Calculated properties

Calculations on YPd2Au5 [#55] with r2SCAN yield a formation energy of -0.46 eV per atom.

With r2SCAN, we obtain for La2MgGa2 [#127] a formation energy of -0.55 eV per atom.